r2SCAN shifted to the HSE06 gap gives Ce1 Cs3 F7 (No. 8) a refractive index in the long-wavelength limit of 1.50, an electronic dielectric constant of 2.24, a refractive index at 589 nm of 1.51, a static electronic birefringence of 0.006, a Δn(589 nm) of 0.006 and a constringence of 45.
r2SCAN+rVV10 gives Al2 Ba1 Sr1 (No. 63) a shortest Al–Al bond length of 2.61 Å, a minimum Sr–Al interatomic distance of 3.43 Å and a minimum Ba–Al interatomic distance of 3.61 Å.
DFT (r2SCAN) gives HfZr2Si2 (P4/mbm) a D(EF) with spin-orbit interaction of 0.73 per eV per atom and a cohesion energy calculated with SO coupling of 6.21 eV atom⁻¹.
DFT (r2SCAN) gives In1 Na2 S4 Tl1 (No. 10) a mean Bader atomic volume of sodium of 9.4 Å³, a mean Bader atomic volume of thallium of 19.1 Å³, a mean Bader atomic volume of indium of 15.2 Å³ and a mean Bader atomic volume of sulfur of 30.0 Å³.